DFT results

According to DFT-PBEsol, ordered Ba1.5Ca0.5ZnNSb (Pm) has a mixing energy relative to Ca2ZnNSb and Ba2ZnNSb in the P21/m structure of 16.48 meV atom⁻¹.

According to DFT-PBEsol, AgCu3S8Sb4 (Pm) has a reciprocal of the direction-averaged inverse hole effective mass of 1.328 m₀ and a mixing energy relative to CuSbS2 and AgSbS2 in the Pnma structure of 3.258 meV atom⁻¹.

According to DFT-PBEsol, Co5CuPt2 (Cmmm) has a mean nearest-neighbour (NN) distance of cobalt for a coordination number of 12 of 2.556 Å.

At the HSE12 level, a L21 NiRh2Sn(110) slab (4.3 Å film) shows a net magnetic moment μ of 0.57 μ_B/atom.

According to DFT-PBEsol, the (010) surface of YWO4 (C2/c) (5.5 Å film) (remark: doubtful: the cell's symmetry or starting geometry may have kept it from a lower structure) has a density of states N(E) averaged over approximately EF ± 0.2 eV of 0.748 states/eV per atom.

At the PET-OMat-S (machine-learned potential) level, Mo2RhTi2 (I4/mmm) shows a stiffness matrix element C44 of 78.59 GPa, a polycrystalline Poisson's ratio ν (Hill average) of 0.309, a polycrystalline longitudinal sound velocity of 6.033 km s⁻¹, an aggregate shear-wave velocity VS of 3.174 km s⁻¹ and a Debye temperature derived from elastic moduli of 424.1 K.

At the hybrid DFT (HSE06) level, the neutral point defect V_Ge (9-fold site) in Ge4Hf2Ni4Ti (Immm) (33-atom cell, from the pure elements) (remark: doubtful: it includes the strain energy of another functional's geometry) shows an energy of formation of 2.67 eV.

According to hybrid DFT (HSE06), an AsNaS2(001) slab (C2/c) (11.0 Å film) has a γ_surf of 0.09 J/m².

According to DFT (r2SCAN), the point defect Y_Ca in C2CaN2S2 (C2/c) (12.5% Y) has a lattice parameter a of 9.751 Å, a unit-cell parameter b of 6.397 Å, a length of lattice vector c of 7.717 Å, an average distance from the dopant site to its 4 nearest neighbors of 2.423 Å and a lattice volume change on a per-atom basis of -0.718 %.

At the DFT (r2SCAN) level, an AuSbSn(001) slab (P213) (6.6 Å film) (remark: doubtful: the cells may differ in a second way, such as a distortion that only some of them made, so their differences needn't come from the stated change) shows a density of states N(E) averaged over approximately EF ± 0.2 eV of 0.253 states/eV per atom.

At the r²SCAN+rVV10 level, Be substituting for Si (4-fold site) in BaSi4O9 (P-6c2) (1 in 8) shows a substitution energy of 5.48 eV.

At the BEEF-vdW level, a LaNNiSi(100) slab (P4/nmm) (7.6 Å film) shows a density of states N(E) averaged over approximately EF ± 0.2 eV of 0.590 states/eV per atom.

At the r²SCAN+SOC level, a Sc2SnZn2(100) slab (P4/mbm) (13.6 Å film) shows a vacuum work function of 3.54 eV.

At the DFT (r2SCAN) level, the (101) surface of Ru4AuAl5 (P4/mmm) (8.9 Å film) shows a vacuum work function of 3.84 eV.

At the r²SCAN+rVV10 level, the neutral point defect Cr_i in Cr2GeMnSe6 (R3) (30-atom cell) shows a density of states N(E) averaged over approximately EF ± 0.4 eV of 0.266 states/eV per atom, a near-EF spin polarization of 54.29 %, a net magnetic moment of the simulation cell (spin only) of 33.76 μ_B and a largest local magnetic moment (spin contribution) of 4.296 μ_B.

At the DFT-PBEsol level, Al2ScSi2 (P-3m1) shows a lowest zone-center optical phonon frequency (negative if imaginary) of 157.3 1/cm.